Simulation summary

| crystal | system | functional | remark | result |
|---|---|---|---|---|
| amorphous InGaZnO4 with 6.9 OH/nm² | band of the rock of SiH2 bonded to N and O (one mode per cell) at the reacting site before the step O-H* + O-SiH2(NEt2)* → (O)2SiH2* + HNEt2 (earlier: SiH2(NEt2)2 binds at O-H and loses NEt2 as HNEt2), cell covering 1.2 square nanometres | r2SCAN+rVV10 | such values missed their lab check in r2SCAN+rVV10; one small patch, and a learned potential made the glass | wave number (harmonic) 709 1/cm |
| Ir(111) with no preadsorbed species | band of the Al-Cl stretch of Cl bonded to Al (one mode per cell) at the reacting site after the step AlCl3 → AlCl2* + Cl*, cell covering 1.0 square nanometres | PBEsol | such values missed their lab check in r2SCAN+rVV10; the product may have lower forms | wave number (harmonic) 556 1/cm |
| amorphous SiO2 with 4.1 OH/nm² | band of the wag of CH2 bonded to two C (one mode per cell) at the reacting site before the step O-H* + O-Si(nPr)Cl2* → (O)2Si(nPr)Cl* + HCl (earlier: Si(nPr)Cl3 binds at O-H and loses Cl as HCl), cell covering 1.5 square nanometres | PBEsol | such values missed their lab check in r2SCAN+rVV10; one small patch, and a learned potential made the glass | wave number (harmonic) 1303 1/cm |
| bare m-ZrO2(-111) | gain peak (mostly the rock of CH3 bonded to N; the 3rd highest in wavenumber of 3 such) in the infrared difference spectrum (after less before, reacting groups only, field normal to the surface, 20 cm-1 line width) of the step SiMe3(NMe2) → SiMe3* + NMe2*, cell covering 1.3 square nanometres | r2SCAN+rVV10 | such values missed their lab check in r2SCAN+rVV10; the product may have lower forms | wave number (harmonic) 1042 1/cm |
| β-Si3N4(0001) surface terminated with 6.0 OH and 6.0 NH per nm² | band of the rock of CH3 bonded to N (the 2nd highest in wavenumber of 3 such; 3 modes per cell) at the reacting site after the step O-H* + Hf(NMe2)4 → O-Hf(NMe2)3* + HNMe2, cell covering 1.5 square nanometres | rev-vdW-DF2 | such values missed their lab check in r2SCAN+rVV10; the product may have lower forms | intensity-weighted centroid of the harmonic frequencies 1117 1/cm |
| bare Ru(0001) | band of the wag of H bonded to Ru and Si (2 modes per cell) at the reacting site before the step SiH2Cl* → SiH2* + Cl* (earlier: SiH2Cl2 dissociates at its bond to Cl), 1.0 nm² cell | r2SCAN+rVV10 | such values missed their lab check in r2SCAN+rVV10; two H had left the Si atom beforehand, which the equation doesn't show | intensity-weighted centroid of the harmonic frequencies 388 1/cm; ν̃_harm with H replaced by ²H 280 1/cm |
| Si(111), with one H on each top Si atom | band of the rock of CH3 bonded to Si (the higher in wavenumber of 2 such; 3 modes per cell) at the reacting site after the step Si-H* + SiMe3(NMe2) → Si-SiMe3* + HNMe2, 1.2 nm² cell | r2SCAN+rVV10 | the product may have lower forms | intensity-weighted centroid of the harmonic frequencies 850 1/cm; ν̃_harm with H replaced by ²H 712 1/cm |
| Mo(110) with no preadsorbed species | gain peak (mostly the rock of CH3 bonded to N) in the infrared difference spectrum (after less before, reacting groups only, field normal to the surface, 20 cm-1 line width) of the step SiMe3(NMe2) → SiMe3* + NMe2*, cell covering 1.1 square nanometres | r2SCAN+rVV10 | such values missed their lab check in r2SCAN+rVV10; the product may have lower forms | wave number (harmonic) 1195 1/cm |
| bare Rh(111) | band of the rock of CH3 bonded to two Rh (the lower in wavenumber of 2 such; one mode per cell) at the reacting site after the step AlMe3 → AlMe2* + Me*, 1.0 nm² cell | r2SCAN+rVV10 | such values missed their lab check in r2SCAN+rVV10; the product may have lower forms | wave number (harmonic) 666 1/cm; ν̃_harm with H replaced by ²H 497 1/cm |
| GaN (gallium mononitride) | (B_Ga–In_Ga) defect complex, charge 0, C1 symmetry, local vibrational mode: the 2nd highest of 7 found about its light atoms | HSE06 at r2SCAN's lattice | the defect has a further local mode, which wasn't calculated; may lie within the host's longitudinal optical band | wave number within the harmonic approximation 776 1/cm |
| InP (indium monophosphide) | (P_In–Se_P) defect complex, charge +1, C3v symmetry, local vibrational mode: the 2nd highest of 5 | PBEsol at r2SCAN's lattice | may lie within the host's longitudinal optical band | harmonic mode frequency ω (64-site supercell, Brillouin zone sampled at one point) 354 1/cm |
| sphalerite (zinc monosulfide) | (V_S–H_i) defect complex, charge +1, C2v symmetry, local vibrational mode: the highest of 3, an asymmetric Zn-H-Zn stretch | r2SCAN | rough, as the stretch pulls hard on its neighbours | wave number within the harmonic approximation 1153 1/cm; harmonic mode frequency ω (64-site supercell, Brillouin zone sampled at one point) 1152 1/cm; harmonic frequency with the defect's H replaced by D 818 1/cm |